{"compound": "V2ZrTaW4Si4", "space_group": "Amm2", "method": "r2SCAN", "theoretical band gap [eV]": 0.0}
{"compound": "Si2H2Cl4", "space_group": "P2_1/c", "system": "under 2 GPa pressure", "method": "HISS", "theoretical band gap [eV]": 6.4}
{"compound": "AsPTe3", "space_group": "C2/m", "method": "BEEF-vdW", "theoretical band gap [eV]": 0.2}
{"compound": "Ag2NiAu9", "space_group": "C2/m", "method": "HSE06", "theoretical band gap [eV]": 0.0}
{"compound": "La2YBiO4Te2", "space_group": "Amm2", "system": "-1% axial strain in the [010] direction", "method": "HSE06", "theoretical band gap [eV]": 1.7}
{"compound": "MgY2", "space_group": "I4/mmm", "system": "cell parameters taken from MgLa2", "method": "HSE06", "theoretical band gap [eV]": 0.0}
{"compound": "Sr4Ir4Ga2SnGe", "space_group": "I4mm", "method": "r2SCAN", "theoretical band gap [eV]": 0.0}
{"compound": "Pd3Au2Ga2", "space_group": "C2/m", "system": "-2% axial strain in the [001] direction", "method": "HSE06", "theoretical band gap [eV]": 0.0}
{"compound": "SnPSe", "space_group": "Pnna", "method": "HSE06", "theoretical band gap [eV]": 1.9}
{"compound": "Au8Zn2Tl", "space_group": "C2/m", "method": "r2SCAN", "theoretical band gap [eV]": 0.0}
{"compound": "Te (tellurium)", "space_group": "C2/c", "method": "HSE06+D3(BJ)", "theoretical band gap [eV]": 0.4, "experimental value": "Te (trigonal): band gap 0.33 eV (thermal gap)"}
{"compound": "OsO4 (osmium tetroxide)", "space_group": "I-42m", "system": "under 1 GPa pressure", "method": "ωB97X", "theoretical band gap [eV]": 9.4}
{"compound": "La4Ru4AlGa", "space_group": "C2", "method": "HSEsol", "theoretical band gap [eV]": 0.0}
{"compound": "trigonal selenium", "method": "HSE06", "theoretical band gap [eV]": 1.0, "experimental value": "band gap 1.8 eV (298 K)"}
{"compound": "Ga5NPAs3", "space_group": "Cm", "system": "at 2 GPa", "method": "PBEsol", "theoretical band gap [eV]": 0.0}
{"compound": "413 MAX phase Ti4AlN3", "system": "[1-100], [11-20] shear strain component = +1.8%", "method": "HSE06", "theoretical band gap [eV]": 0.0, "experimental value": "unstrained Ti4AlN3 (P63/mmc): band gap 0 eV (a metal, no gap)"}